DFT results

LDA predicts that Cs2KVCl6 (space group Fm-3m) (remark: doubtful: the average over energy may be far from the value at the Fermi level itself, and can even change the other way) has a DOS within ~0.2 eV of E_F of 0.777 states/eV per atom.

BEEF-vdW predicts that CuGe (space group Immm) (constrained to the CuSi lattice) has a DOS within ~0.2 eV of E_F of 0.282 states/eV per atom and a mean carrier speed at the Fermi energy of 8.515 10⁵ m/s.

GGA-PBEsol predicts that TaWZr2C4 (space group R-3m) has a DOS within ~0.2 eV of E_F of 0.298 states/eV per atom.

GGA-PBEsol gives SrPdGa (space group P-62m) a DOS within ~0.2 eV of E_F of 0.543 states/eV per atom, a Hill shear modulus of 22.47 GPa, a Young's modulus (Voigt–Reuss–Hill average) of 60.30 GPa, a C11 of 79.61 GPa, a C12 of 48.33 GPa and a C13 of 55.20 GPa.